Computed values

Task: estimate the r2SCAN + SOC result for monoclinic YGa$_{2}$BO$_{6}$ (C2/c, no. 15).
Answer: spin splitting of the valence band 0.00 meV, valence-band spin-splitting constant 0.00 eV Å, conduction-band spin splitting 0.00 meV and coefficient α of the linear-in-k spin splitting in the conduction band 0.00 eV Å

Task: estimate the r2SCAN + SOC result for triclinic C$_{15}$H$_{8}$O$_{7}$S (P-1, no. 2).
Answer: spin splitting of the valence band 0.00 meV, valence-band spin-splitting constant 0.00 eV Å, conduction-band spin splitting 0.00 meV and coefficient α of the linear-in-k spin splitting in the conduction band 0.00 eV Å

Q: What does r2SCAN + SOC give for Fr2AgSbI6 (Fm-3m)?
A: The spin splitting of the valence band is 0.00 meV, the valence-band spin-splitting constant is 0.00 eV Å, the conduction-band spin splitting is 0.00 meV and the coefficient α of the linear-in-k spin splitting in the conduction band is 0.00 eV Å.

Task: estimate the r2SCAN + SOC result for PbMg6O8 (Fm-3m).
Answer: spin splitting of the valence band 0.00 meV, valence-band spin-splitting constant 0.00 eV Å, conduction-band spin splitting 0.00 meV and coefficient α of the linear-in-k spin splitting in the conduction band 0.00 eV Å

Q: What does r2SCAN + SOC give for orthorhombic La$_{2}$HfO$_{5}$ (Pnma, no. 62)?
A: The spin splitting of the valence band is 0.00 meV, the valence-band spin-splitting constant is 0.00 eV Å, the conduction-band spin splitting is 0.00 meV and the coefficient α of the linear-in-k spin splitting in the conduction band is 0.00 eV Å.

Q: What does r2SCAN + SOC give for trigonal Cs1 F6 Na1 Se1 (P312)?
A: The spin splitting of the valence band is 16 meV and the conduction-band spin splitting is 240 meV.

Task: estimate the r2SCAN + SOC result for orthorhombic CsPbPS$_{4}$ (Pnma, no. 62).
Answer: spin splitting of the valence band 0.00 meV, valence-band spin-splitting constant 0.00 eV Å, conduction-band spin splitting 0.00 meV and coefficient α of the linear-in-k spin splitting in the conduction band 0.00 eV Å

Task: estimate the r2SCAN + SOC result for triclinic RbScHBP$_{2}$O$_{9}$ (P-1, no. 2).
Answer: spin splitting of the valence band 0.00 meV, valence-band spin-splitting constant 0.00 eV Å, conduction-band spin splitting 0.00 meV and coefficient α of the linear-in-k spin splitting in the conduction band 0.00 eV Å

Task: estimate the r2SCAN + SOC result for Rb2ZnTe2 (Ibam).
Answer: spin splitting of the valence band 0.00 meV, valence-band spin-splitting constant 0.00 eV Å, conduction-band spin splitting 0.00 meV and coefficient α of the linear-in-k spin splitting in the conduction band 0.00 eV Å

Q: What does r2SCAN + SOC give for triclinic SbPO$_{2}$F$_{6}$ (P-1, no. 2)?
A: The spin splitting of the valence band is 0.00 meV, the valence-band spin-splitting constant is 0.00 eV Å, the conduction-band spin splitting is 0.00 meV and the coefficient α of the linear-in-k spin splitting in the conduction band is 0.00 eV Å.

Task: estimate the r2SCAN + SOC result for monoclinic K(NH$_{3}$)$_{2}$Cl (C2/c, no. 15).
Answer: spin splitting of the valence band 0.00 meV, valence-band spin-splitting constant 0.00 eV Å, conduction-band spin splitting 0.00 meV and coefficient α of the linear-in-k spin splitting in the conduction band 0.00 eV Å

Q: What does r2SCAN + SOC give for cubic HfIrZnAl (F-43m, no. 216)?
A: The spin splitting of the valence band is 11 meV, the valence-band spin-splitting constant is 0.22 eV Å, the conduction-band spin splitting is 6 meV and the coefficient α of the linear-in-k spin splitting in the conduction band is 0.15 eV Å.

Task: estimate the r2SCAN + SOC result for Rb2Rh(NO3)5·H2O (P-1).
Answer: spin splitting of the valence band 0.00 meV, valence-band spin-splitting constant 0.00 eV Å, conduction-band spin splitting 0.00 meV and coefficient α of the linear-in-k spin splitting in the conduction band 0.00 eV Å

Q: What does r2SCAN + SOC give for triclinic Ca(H$_{2}$SO$_{4}$)$_{2}$(HSO$_{4}$)$_{2}$ (P-1, no. 2)?
A: The spin splitting of the valence band is 0.00 meV, the valence-band spin-splitting constant is 0.00 eV Å, the conduction-band spin splitting is 0.00 meV and the coefficient α of the linear-in-k spin splitting in the conduction band is 0.00 eV Å.

Task: estimate the r2SCAN + SOC result for orthorhombic ScGaTe$_{3}$ (Pnma, no. 62).
Answer: spin splitting of the valence band 0.00 meV, valence-band spin-splitting constant 0.00 eV Å, conduction-band spin splitting 0.00 meV and coefficient α of the linear-in-k spin splitting in the conduction band 0.00 eV Å

Task: estimate the r2SCAN + SOC result for ussingite (Na$_{2}$AlSi$_{3}$O$_{8}$(OH)).
Answer: spin splitting of the valence band 0.00 meV, valence-band spin-splitting constant 0.00 eV Å, conduction-band spin splitting 0.00 meV and coefficient α of the linear-in-k spin splitting in the conduction band 0.00 eV Å

Task: estimate the r2SCAN + SOC result for orthorhombic Na$_{2}$GeSiS$_{4}$ (Pmn2$_{1}$, no. 31).
Answer: spin splitting of the valence band 1 meV and conduction-band spin splitting 0.00 meV

Task: estimate the r2SCAN + SOC result for monoclinic Rb$_{2}$SrThO$_{4}$ (P2/m, no. 10).
Answer: spin splitting of the valence band 0.00 meV, valence-band spin-splitting constant 0.00 eV Å, conduction-band spin splitting 0.00 meV and coefficient α of the linear-in-k spin splitting in the conduction band 0.00 eV Å

Task: estimate the r2SCAN + SOC result for MgSiO3 (Pbca).
Answer: spin splitting of the valence band 0.00 meV, valence-band spin-splitting constant 0.00 eV Å, conduction-band spin splitting 0.00 meV and coefficient α of the linear-in-k spin splitting in the conduction band 0.00 eV Å

Task: estimate the r2SCAN + SOC result for orthorhombic FrLi$_{2}$As (Pmmn, no. 59).
Answer: spin splitting of the valence band 0.00 meV, valence-band spin-splitting constant 0.00 eV Å, conduction-band spin splitting 0.00 meV and coefficient α of the linear-in-k spin splitting in the conduction band 0.00 eV Å

Task: estimate the r2SCAN + SOC result for monoclinic K$_{2}$ZrTe$_{3}$ (P2$_{1}$/c, no. 14).
Answer: spin splitting of the valence band 0.00 meV, valence-band spin-splitting constant 0.00 eV Å, conduction-band spin splitting 0.00 meV and coefficient α of the linear-in-k spin splitting in the conduction band 0.00 eV Å

Task: estimate the r2SCAN + SOC result for triclinic C$_{12}$H$_{12}$BN$_{8}$O$_{4}$PbRe (P-1, no. 2).
Answer: spin splitting of the valence band 0.00 meV, valence-band spin-splitting constant 0.00 eV Å, conduction-band spin splitting 0.00 meV and coefficient α of the linear-in-k spin splitting in the conduction band 0.00 eV Å

Q: What does r2SCAN + SOC give for monoclinic CaPb$_{2}$O$_{2}$Br$_{2}$ (C2/m, no. 12)?
A: The spin splitting of the valence band is 0.00 meV, the valence-band spin-splitting constant is 0.00 eV Å, the conduction-band spin splitting is 0.00 meV and the coefficient α of the linear-in-k spin splitting in the conduction band is 0.00 eV Å.

Task: estimate the r2SCAN + SOC result for triclinic C$_{13}$H$_{6}$S$_{12}$ (P-1, no. 2).
Answer: spin splitting of the valence band 0.00 meV, valence-band spin-splitting constant 0.00 eV Å, conduction-band spin splitting 0.00 meV and coefficient α of the linear-in-k spin splitting in the conduction band 0.00 eV Å